DFT results

At the the study of a defect (r2SCAN+rVV10, against HSE06's band edges) level, a hydrogen interstitial in Cu2SiSe3 (space group Cmc21) shows a mid-gap defect formation energy in the most favourable chemical-potential limit of 1.28 eV. According to the study of a defect (r2SCAN, against HSE06's band edges, with one trapped carrier's self-interaction removed), a lithium-for-magnesium substitution in CsDyMgSe3 (space group Cmcm) has a mid-gap defect formation energy in the most favourable chemical-potential limit of -0.36 eV. At the the study of a defect (r2SCAN+rVV10, against HSE06's band edges, with one trapped carrier's self-interaction removed) level, a lithium-for-magnesium substitution in Mg2ZnCrN4 (space group I-42m) shows a mid-gap defect formation energy in the most favourable chemical-potential limit of 1.48 eV. According to the study of a defect (r2SCAN+rVV10, against HSE06's band edges, with one trapped carrier's self-interaction removed), a phosphorus-for-sulfur substitution in RbTm5S8 (space group C2/m) has a mid-gap defect formation energy in the most favourable chemical-potential limit of 1.35 eV. According to the study of a defect (r2SCAN+rVV10, against HSE06's band edges), a hydrogen interstitial in BS (space group R3m) has a mid-gap defect formation energy in the most favourable chemical-potential limit of 2.66 eV. According to the study of a defect (r2SCAN, against HSE06's band edges), a vacant oxygen site in Y3GaO6 (space group Cmc21) has a mid-gap defect formation energy in the most favourable chemical-potential limit of 0.94 eV. According to the study of a defect (r2SCAN, against HSE06's band edges), a cadmium-for-lanthanum substitution in TlLaMgWO6 (space group P21/m) has a mid-gap defect formation energy in the most favourable chemical-potential limit of 0.83 eV. According to the study of a defect (r2SCAN, against HSE06's band edges), interstitial Cu in Lu2Si2O7 (space group P41212) has a mid-gap defect formation energy in the most favourable chemical-potential limit of 2.68 eV and a formation energy of interstitial Cu at mid-gap, referenced to elemental Cu of 2.68 eV. According to the study of a defect (r2SCAN+rVV10, against HSE06's band edges), a hydrogen interstitial in In4Al4SbAs7 (space group P2) has a mid-gap defect formation energy in the most favourable chemical-potential limit of 1.79 eV. According to the study of a defect (r2SCAN+rVV10, against HSE06's band edges, with one trapped carrier's self-interaction removed), a tellurium-for-iodine substitution in In2ThI6 (space group P21/c) has a mid-gap defect formation energy in the most favourable chemical-potential limit of 0.57 eV. According to the study of a defect (r2SCAN, against HSE06's band edges), an iron-for-cobalt substitution in half-Heusler HfCoSb has a mid-gap defect formation energy in the most favourable chemical-potential limit of 0.24 eV. According to the study of a defect (r2SCAN, against HSE06's band edges), a gold interstitial in SrLaAlGeO6 (space group P4/nmm) has a mid-gap defect formation energy in the most favourable chemical-potential limit of 8.90 eV and a formation energy of interstitial Au at mid-gap, referenced to elemental Au of 8.90 eV. According to the study of a defect (r2SCAN+rVV10, against HSE06's band edges, with one trapped carrier's self-interaction removed), Sb on Te's site in BaCdTe2 (space group I4/mcm) has a mid-gap defect formation energy in the most favourable chemical-potential limit of 0.81 eV. At the the study of a defect (r2SCAN, against HSE06's band edges) level, a fluorine interstitial in zircon-type TaBO4 shows a mid-gap defect formation energy in the most favourable chemical-potential limit of 4.32 eV and a formation energy of interstitial F at mid-gap, referenced to elemental F of 1.81 eV. At the the study of a defect (r2SCAN, against HSE06's band edges) level, a nickel interstitial in Hf5Ge2Si3O20 (space group I41/amd) shows a mid-gap defect formation energy in the most favourable chemical-potential limit of 3.08 eV and a formation energy of interstitial Ni at mid-gap, referenced to elemental Ni of 3.01 eV. According to the study of a defect (r2SCAN+rVV10, against HSE06's band edges), a hydrogen interstitial in Y2CI2 (space group R-3m) has a mid-gap defect formation energy in the most favourable chemical-potential limit of -0.08 eV. At the the study of a defect (r2SCAN+rVV10, against HSE06's band edges) level, a carbon-for-nitrogen substitution in GaAl2N3 (space group Cmc21) shows a mid-gap defect formation energy in the most favourable chemical-potential limit of 2.37 eV. At the the study of a defect (r2SCAN, against HSE06's band edges) level, a hydrogen interstitial in Sc2GaAlTe6 (space group Cm) shows a mid-gap defect formation energy in the most favourable chemical-potential limit of 1.10 eV. At the the study of a defect (r2SCAN, against HSE06's band edges, with one trapped carrier's self-interaction removed) level, an arsenic-for-selenium substitution in KScSe2 (space group R-3m) shows a mid-gap defect formation energy in the most favourable chemical-potential limit of 0.77 eV. According to the study of a defect (r2SCAN, against HSE06's band edges, with one trapped carrier's self-interaction removed), a sodium interstitial in stishovite (SiO2) has a mid-gap defect formation energy in the most favourable chemical-potential limit of 7.29 eV and a formation energy of interstitial Na at mid-gap, referenced to elemental Na of 5.69 eV. According to the study of a defect (r2SCAN, against HSE06's band edges), a vacant oxygen site in Th2ZrO6 (space group C2/c) has a mid-gap defect formation energy in the most favourable chemical-potential limit of -1.87 eV. At the the study of a defect (r2SCAN+rVV10, against HSE06's band edges) level, a hydrogen interstitial in Be2GeSiAs4 (space group C2) shows a mid-gap defect formation energy in the most favourable chemical-potential limit of 2.12 eV. According to the study of a defect (r2SCAN, against HSE06's band edges), a hydrogen interstitial in LuYO2(O2) (space group Cm) has a mid-gap defect formation energy in the most favourable chemical-potential limit of 1.16 eV. According to the study of a defect (r2SCAN, against HSE06's band edges), an aluminum-for-titanium substitution in TiTa2ON4 (space group Cmcm) has a mid-gap defect formation energy in the most favourable chemical-potential limit of 1.17 eV.